{"formula": "Mg2Zn3S5", "sg": "R3m", "case": "-3% biaxial strain in the (0001) plane", "xc": "PBEsol", "CBM effective mass [mₑ]": 0.20}
{"formula": "rhombohedral ScInO₃", "sg": "R32, #155", "xc": "PBE0", "calculated direct band gap [eV]": 5.447}
{"formula": "orthorhombic NbW₂Si₆", "sg": "C222, #21", "xc": "revTPSS", "remark": "doubtful: it includes the strain energy of another functional's geometry", "formation energy from the elements [eV/atom]": -0.5}
{"formula": "cubic RuCu₂", "sg": "Fm3̄m, #225", "xc": "WC", "magnetic moment [μB per atom]": 0.5}
{"formula": "orthorhombic Ga₃P₂As", "sg": "Imm2, #44", "xc": "PW91", "formation energy from the elements [eV/atom]": -0.4}
{"formula": "tetragonal Sr₂ZrSnO₆", "sg": "I4/m, #87", "xc": "PBE", "lowest ω_opt(Γ) (< 0 if imaginary) [1/cm]": -82.68}
{"formula": "Al5Co2MnPtAu", "sg": "Pm", "xc": "LDA", "density of states within about 0.2 eV of the Fermi energy [states/eV per atom]": 0.473, "spin polarization near E_F [%]": -22.25, "maximum site-projected spin moment [μB]": 1.511}
{"formula": "tetragonal NbRu₂Al", "sg": "P4/mmm, #123", "case": "+6.75% shear strain between [110] and [001]", "xc": "LDA (VWN)", "density of states within about 0.2 eV of the Fermi energy [states/eV per atom]": 0.331, "average Fermi velocity [10⁵ m/s]": 4.259}
{"formula": "rhombohedral AlCu", "sg": "R3̄m, #166", "case": "-1% biaxial strain in the (0001) plane", "xc": "PBE", "density of states within about 0.2 eV of the Fermi energy [states/eV per atom]": 0.325, "average Fermi velocity [10⁵ m/s]": 9.011}
{"formula": "RbBr", "sg": "Fm-3m", "case": "on the lattice of RbI", "xc": "PBE", "CBM effective mass [mₑ]": 0.43}
{"formula": "Zn4Bi3Sb", "sg": "P-6m2", "xc": "MACE-MPA-0 (machine-learned potential)", "formation energy from the elements [eV/atom]": 0.1}
{"formula": "tetragonal YNbO₄", "sg": "P4̄m2, #115", "case": "at 5 GPa", "xc": "r2SCAN", "remark": "doubtful", "CBM effective mass [mₑ]": 0.68}
{"formula": "tetragonal CoAgCu₆", "sg": "P4/mmm, #123", "case": "-3% biaxial strain in the (001) plane", "xc": "PBE", "remark": "doubtful", "lattice strain perpendicular to the (001) planes [%]": 4.224}
{"formula": "TiInP2", "sg": "P4/mmm", "xc": "SevenNet-l3i5 (machine-learned potential)", "lowest ω_opt(Γ) (< 0 if imaginary) [1/cm]": -123.0}
{"formula": "TlScS2", "sg": "P63/mmc", "xc": "PBEsol", "remark": "without LO-TO splitting", "highest Γ-point phonon frequency [1/cm]": 360}
{"formula": "La3Sn", "sg": "Pm-3m", "xc": "LDA", "density of states within about 0.2 eV of the Fermi energy [states/eV per atom]": 1.305}
{"formula": "hexagonal Lu₃Fe₆Ni₂Ga", "sg": "P6₃/mmc, #194", "xc": "PBE", "cell parameter a [Å]": 4.986, "unit cell dimension c [Å]": 16.43}
{"formula": "monoclinic ZrTiN₂O", "sg": "Cc, #9", "case": "-3% biaxial strain in the (001) plane, other dimensions held", "xc": "PBE", "average nearest-neighbour interatomic distance [Å]": 1.927, "minimum first-shell distance around O [Å]": 1.957, "distance from oxygen to the furthest atom in its first coordination sphere [Å]": 2.197}
{"formula": "hexagonal WTiC₂", "sg": "P6̄m2, #187", "xc": "PBE", "calculated band-gap energy [eV]": 0.0}
{"formula": "trigonal Mo₄S₃Se₃Te₂", "sg": "P3m1, #156", "case": "+0.8% biaxial strain in the (0001) plane", "xc": "PBE+D3(BJ)", "ΔE vs. the undeformed cell [meV atom⁻¹]": 1.562, "average in-plane stress (tensile positive) [GPa]": 1.754}
{"formula": "orthorhombic ordered Hf₀.₂₅Zr₀.₇₅S₂", "sg": "Cmmm, #65", "xc": "SevenNet-l3i5 (machine-learned potential)", "remark": "doubtful: it relaxed to a cell whose proportions differ from the given one's by over 8%; without LO-TO splitting", "highest Γ-point phonon frequency [1/cm]": 355}
{"formula": "tetragonal Gd₆Al₂₃B", "sg": "I4/mmm, #139", "xc": "PBE+U", "volume per atom [Å³ per atom]": 19}
{"formula": "trigonal GaIn₂N₂As", "sg": "P3m1, #156", "xc": "MACE-MPA-0 (machine-learned potential)", "volume per atom [Å³ per atom]": 18}
{"formula": "trigonal Mo₂PtSe₂Te₄", "sg": "P3m1, #156", "xc": "rev-vdW-DF2", "mass density [g/cm3]": 8.000, "average nearest-neighbour interatomic distance [Å]": 2.654, "cell parameter a [Å]": 3.548, "unit cell dimension c [Å]": 20.09, "average Mo-site bond length (6 nearest neighbors) [Å]": 2.671}